{"compound": "amorphous form of InGaZnO4", "system": "In atom (bonded to 5 O; 3.44 Å from the defect) at an O vacancy holding one H (charge +1; as H on metal; the missing O was bonded to 1 In, 1 Ga and 1 Zn; nearest metals Ga at 2.0 Å, Zn at 2.0 Å, In at 2.5 Å, Zn at 3.2 Å and In at 3.4 Å)", "method": "HSE06 on r2SCAN geometries", "remark": "such values missed their lab check, which had only other elements; a learned potential made the glass", "quadrupole coupling C_Q of ¹¹⁵In [MHz]": 233}